Simulation summary

We ran r2SCAN+rVV10 on a (110) slab of NF3 (nitrogen(III) fluoride) (I-43m) (remark: perhaps lowered by a distortion) and found that its surface energy is 0.0 J/m2.
We ran r²SCAN on CuMoO4 (copper(II) molybdate) (Cm) and found that its largest atomic moment is 0.58 μB, its magnetisation is 0.00 T and its lead of parallel spins over the best other order is -81 meV per magnetic atom.